Simulation summary

Within r2SCAN+rVV10, Pa2CeNa2Se6 [#12] is found to have a shortest Pa–Se bond length of 2.89 Å, a shortest Ce–Se bond length of 2.98 Å and a shortest Na–Se bond length of 3.00 Å.
Zn2IrSr2 [#12] was studied in r2SCAN (remark: metallic, and in good metals electrons carry most of the heat), where its B/G equals 2.16, its longitudinal acoustic velocity equals 3.27 km s⁻¹, its sound velocity v_T (shear mode) equals 1.75 km s⁻¹, its mean acoustic wave velocity equals 1.95 km s⁻¹, its Θ_D equals 198 K and its minimum lattice thermal conductivity equals 0.43 W/(m K).
Ca8Pt2Au3 [Cmmm] was studied in r2SCAN, where its mean Bader basin volume V_Bader of Ca equals 16.1 Å³, its mean Bader basin volume V_Bader of Pt equals 50.1 Å³ and its mean Bader basin volume V_Bader of Au equals 41.6 Å³.
Within r2SCAN+rVV10 shifted to the HSE06 gap, Sn2UNa3Se6 [#12] is found to have a computed absorption onset energy minus bandgap of 0.16 eV, an optical absorption edge at 10 μm⁻¹ (direct transitions only) of 1.94 eV, a direct contribution to the absorption coefficient at 589 nm of 13 per μm and an ideal solar cell efficiency for a 0.5 μm thick absorber with direct absorption only of 28.4 %.